Calculated properties

CoFe$_{3}$Nb$_{2}$ [R$\bar{3}$m, rhombohedral], nickel on the iron site, 1/12 substitution; HSE; mean density of states in a window of roughly ±0.4 eV centred on E$_{F}$ 0.589 states/eV per atom; spin polarization around the Fermi energy 40.32 %; largest local spin magnetic moment μ$_{spin}$ 3.277 Bohr magnetons
CoNiGe [Pmc21]; HSE; mean density of states in a window of roughly ±0.4 eV centred on E$_{F}$ 0.417 states/eV per atom
Co$_{4}$Ni$_{4}$ScTi$_{3}$ [Cm, monoclinic]; SOGGA; mean density of states in a window of roughly ±0.4 eV centred on E$_{F}$ 1.278 states/eV per atom; spin polarization around the Fermi energy -18.27 %; largest local spin magnetic moment μ$_{spin}$ 0.798 Bohr magnetons
B2 InPd; r²SCAN; mean density of states in a window of roughly ±0.4 eV centred on E$_{F}$ 0.311 states/eV per atom
Co$_{2}$LaY [C2, monoclinic], iridium on the cobalt site (site 1 of 2), 1/14 substitution; r²SCAN; mean density of states in a window of roughly ±0.4 eV centred on E$_{F}$ 1.079 states/eV per atom
C$_{4}$CrHf$_{4}$Ti [C2/m, monoclinic], neutral interstitial nitrogen, 30-atom simulation cell; r²SCAN; mean density of states in a window of roughly ±0.4 eV centred on E$_{F}$ 0.438 states/eV per atom
MgPt4PdSb [P4/mmm]; AM05; mean density of states in a window of roughly ±0.4 eV centred on E$_{F}$ 0.433 states/eV per atom
RuZn$_{3}$Zr$_{2}$ [R$\bar{3}$m, rhombohedral]; LDA; mean density of states in a window of roughly ±0.4 eV centred on E$_{F}$ 0.896 states/eV per atom
InN$_{2}$Zr$_{4}$ [Cmcm, orthorhombic]; TM; mean density of states in a window of roughly ±0.4 eV centred on E$_{F}$ 0.394 states/eV per atom
InPdSr [P$\bar{6}$m2, hexagonal], neutral palladium vacancy, 36-atom simulation cell; BEEF-vdW; mean density of states in a window of roughly ±0.4 eV centred on E$_{F}$ 0.645 states/eV per atom
Ru$_{6}$TaW [P4/mmm, tetragonal]; r2SCAN+rVV10; mean density of states in a window of roughly ±0.4 eV centred on E$_{F}$ 0.978 states/eV per atom
La$_{2}$MnNi$_{3}$Si$_{4}$ [P$\bar{4}$m2, tetragonal]; GGA-PBEsol; mean density of states in a window of roughly ±0.4 eV centred on E$_{F}$ 0.616 states/eV per atom; spin polarization around the Fermi energy 0.75 %; largest local spin magnetic moment μ$_{spin}$ 2.331 Bohr magnetons
Cu$_{3}$Pt$_{4}$ [I4/mmm, tetragonal]; HSE; mean density of states in a window of roughly ±0.4 eV centred on E$_{F}$ 0.589 states/eV per atom
AgGaZn [I4mm, tetragonal]; LDA; mean density of states in a window of roughly ±0.4 eV centred on E$_{F}$ 0.238 states/eV per atom
GaGeMn [P4/nmm, tetragonal], rhenium on the manganese site, 1/8 substitution; LDA; mean density of states in a window of roughly ±0.4 eV centred on E$_{F}$ 0.602 states/eV per atom; spin polarization around the Fermi energy -23.98 %; net magnetic moment of the simulation cell (spin only) 15.27 Bohr magnetons; largest local spin magnetic moment μ$_{spin}$ 2.338 Bohr magnetons
TiHf8 [P6/mmm]; AM05; mean density of states in a window of roughly ±0.4 eV centred on E$_{F}$ 0.988 states/eV per atom
Ag$_{2}$CoRu [P$\bar{3}$m1, trigonal], magnesium on the silver site (next to 9 Ag and 3 Ru), doped with 6.25% magnesium; r²SCAN; mean density of states in a window of roughly ±0.4 eV centred on E$_{F}$ 0.672 states/eV per atom; spin polarization around the Fermi energy -36.66 %; net magnetic moment of the simulation cell (spin only) 25.79 Bohr magnetons; largest local spin magnetic moment μ$_{spin}$ 2.032 Bohr magnetons
Sc2Ni3Sn2 [R3m], neutral Ni vacancy (11-fold site), 28-atom cell; AM05; mean density of states in a window of roughly ±0.4 eV centred on E$_{F}$ 0.658 states/eV per atom
Co$_{7}$Rh$_{4}$Ru$_{3}$ [P3m1, trigonal], copper on the rhodium site (site 4 of 4), doped with 25% copper; r²SCAN; mean density of states in a window of roughly ±0.4 eV centred on E$_{F}$ 0.978 states/eV per atom; spin polarization around the Fermi energy -21.75 %; net magnetic moment of the simulation cell (spin only) 13.83 Bohr magnetons; largest local spin magnetic moment μ$_{spin}$ 2.043 Bohr magnetons
CoFe$_{2}$ [I4/mmm, tetragonal]; r2SCAN+rVV10; mean density of states in a window of roughly ±0.4 eV centred on E$_{F}$ 0.373 states/eV per atom; spin polarization around the Fermi energy -30.66 %; largest local spin magnetic moment μ$_{spin}$ 2.949 Bohr magnetons
Co$_{5}$Fe [R32, rhombohedral], chromium on the iron site, 1/4 substitution; GGA-PBEsol (remark: doubtful); mean density of states in a window of roughly ±0.4 eV centred on E$_{F}$ 1.157 states/eV per atom; spin polarization around the Fermi energy -24.54 %; net magnetic moment of the simulation cell (spin only) 33.41 Bohr magnetons; largest local spin magnetic moment μ$_{spin}$ 2.371 Bohr magnetons
CrNi$_{3}$ [P6$_{3}$/mmc, hexagonal]; HSE; mean density of states in a window of roughly ±0.4 eV centred on E$_{F}$ 0.406 states/eV per atom; spin polarization around the Fermi energy -17.74 %; largest local spin magnetic moment μ$_{spin}$ 3.600 Bohr magnetons
Ru3RhPt2 [P3m1], neutral Pt vacancy (next to 9 Pt and 3 Ru), 54-atom cell; OFR2; mean density of states in a window of roughly ±0.4 eV centred on E$_{F}$ 1.061 states/eV per atom
AgGa$_{6}$Sn [P4/mmm, tetragonal], neutral tin vacancy, 32-atom simulation cell; PBEsol+D3(BJ); mean density of states in a window of roughly ±0.4 eV centred on E$_{F}$ 0.398 states/eV per atom